Simulation summary

According to HSE06-D3(BJ)//r2SCAN+rVV10 with a ωB97M-V cluster correction, the etch step (*Si)2(*SiCl)Si• + SF6(g) → (*Si)2(*SiCl)SiF + SF5(g) (the dangling bond taking F from SF6) on Si(100)-(2×1), with one Cl on each dimer atom (1.18 nm² cell) (remark: not checked against measurements) has an adsorption energy E_ads before reaction (negative = exothermic) of -0.21 eV, a ΔE (separated reactants → separated products) of -1.34 eV, a ΔE (separated reactants → adsorbed products) of -1.61 eV and a desorption energy of the gas-phase product of 0.27 eV. At the r2SCAN+rVV10 level, the reaction GeCl2(g) + H* → GeHCl2* (insertion in a surface bond) at a surface Ge atom next to Ge on Si(001)-2×1 with H termination (lateral cell size 2.36 nm²) (remark: not checked against measurements) shows an adsorption energy E_ads of the reactant (negative = exothermic) of -0.66 eV and an energy change on forming the product from the separated reactants of -1.14 eV. At the ωB97M-V//r2SCAN+rVV10 level, the reaction O-SiH2(NEt2)* + H2O → O-SiH2(OH)* + HNEt2 (co-reactant's ligand exchange; following O-H* + SiH2(NEt2)2 → O-SiH2(NEt2)* + HNEt2; the grafted Si is bonded to one O of the surface) on amorphous SiO2 with an areal OH density of 4.1 groups/nm² (lateral cell area of 1.45 nm²) (remark: not checked against measurements; one patch of a glass that a learned potential made) shows an E_ads before reaction (negative = bound) of -0.37 eV and a ΔE_rxn from the separated reactants to the separated products of -0.25 eV. According to HSE06-D3(BJ)//r2SCAN+rVV10, the reaction SiH4(g) → SiH3* + H* (dissociative adsorption; SiH3 goes to the P atom and H to the In atom) at the two atoms of one dimer (bare In and bare P) on (2×4) mixed-dimer phase of the bare InP(001) surface (lateral cell area of 2.77 nm²) (remark: not checked against measurements) has an E_ads before reaction (negative = bound) of -0.26 eV and an E_rxn (product vs. separated reactants) of -0.86 eV. At the r2SCAN+rVV10 level, the etch step *HfCl2 + HCl(g) → *HfCl2-Cl + H (on 1 O) (HCl splitting its H-Cl bond) on chlorinated m-HfO2(-111) with 2.3 terminal and 6.9 bridging Cl per nm² (at a site where one Hf atom starts bonded to O at 1.98, O at 2.03, O at 2.06, O at 2.17, O at 2.31, Cl at 2.42, Cl at 2.73 Å, 1.31 nm² cell) (remark: not checked against measurements; includes the strain of a crowded layer) shows an E_ads before reaction (negative = bound) of -0.28 eV and a product energy with respect to the separated reactants of 1.75 eV. According to r2SCAN+rVV10, the reaction Hf(NEtMe)4 → Hf(NEtMe)3* + NEtMe* (dissociative adsorption) on β-Si3N4(0001) without adsorbates (lateral cell area of 1.50 nm²) (remark: not checked against measurements) has an E_ads before reaction (negative = bound) of -6.11 eV and an energy change from the separated reactants to the product, at the best site located of -6.49 eV. At the HSE06-D3(BJ)//r2SCAN+rVV10 with a ωB97M-V cluster correction level, the etch step (*Ge)(*GeH)2GeH + HF(g) → (*GeH)2GeHF + *GeH (HF breaking the Ge-Ge back bond) on (110)-oriented germanium in which every top surface atom carries one H atom (1.36 nm² slab model) (remark: not checked against measurements) shows an adsorption energy E_ads before reaction (negative = exothermic) of -0.10 eV and an energy of reaction (infinitely separated reactants to product) of 0.25 eV.